amorphous ternary oxide containing gallium and zinc in a mole ratio of 1 to 5, Ga atom (bonded to 4 O; 3.20 Å from the defect) at an O vacancy (charge +2; the missing O was bonded to 1 Ga and 3 Zn; nearest metals Zn at 2.2 Å, Zn at 2.4 Å, Zn at 2.8 Å, Ga at 2.9 Å and Ga at 3.1 Å) / DFT (r2SCAN) (remark: not checked against measurements; a learned potential made the glass; includes a lasting rearrangement of the glass; without the cell's charged background, about 0.2 eV higher per unit of positive charge; with the core hole its sign may differ) / initial-state Ga 1s binding-energy shift (relative to its element's mean in the defect-free film): -0.13 eV / initial-state Ga 1s binding-energy shift (relative to the same atom without the defect): -0.13 eV
clean (001)-oriented slab of monoclinic HfO2, etch step *HfCl + HCl(g) → *HfCl-Cl + H (on 1 O), where Cl is shared with Hf (HCl splitting its H-Cl bond; once the site has reacted with 1 HCl), 1.06 nm² cell / r2SCAN+rVV10 (remark: not checked against measurements; other bonds change too; the surface is metastable, as it has a lower form) / energy of the same dissociation (from the separated reactants to its lowest product found, which may be bonded otherwise than in the equation): -1.53 eV
bare cubic TaN(100), distorted, C atom (bonded to 3 H and N; C-N 1.44 Å; one of 7 alike) of intact adsorbed Sn(NMe2)4, coverage 0.65 per nm² / PBEsol ΔSCF on r2SCAN+rVV10 geometries (remark: not checked against measurements; the thin slab distorts; the surface is metastable, as it has a lower form; the slab is probably too thin, so it may be 0.4 eV off; at best metastable, as a reacted form is lower) / core-level C 1s binding-energy shift (relative to C bonded to 3 H and N in gaseous Sn(NMe2)4, after adding the adsorbate-free surface's work function): -1.29 eV
a-Al2O3/a-SiO2 stack, interstitial O (charge 0; 0.4 Å into the amorphous SiO2 from the interface; nearest its centre are O at 0.0 Å, Si at 1.6 Å and Al at 1.7 Å) in a stack / PBEsol on HSE06 geometries (remark: atoms' shifts narrowly missed their lab check; one small model of the interface; includes a wider rearrangement of the stack; atoms move off their sites; a lower structure may be missing) / initial-state O 1s binding-energy shift caused by the defect (one atom 2.7 Å from the defect's centre): -0.15 eV / initial-state O 1s binding-energy shift caused by the defect (one atom 2.8 Å from the defect's centre, the lower in value of 2 sorts there): 0.27 eV / initial-state O 1s binding-energy shift caused by the defect (one atom 2.8 Å from the defect's centre, the higher in value of 2 sorts there): 2.68 eV / initial-state O 1s binding-energy shift caused by the defect (one atom 3.0 Å from the defect's centre): 0.01 eV / initial-state O 1s binding-energy shift caused by the defect (one atom 3.1 Å from the defect's centre): -0.20 eV / initial-state Al 2p binding-energy shift caused by the defect (one atom 3.2 Å from the defect's centre): -0.02 eV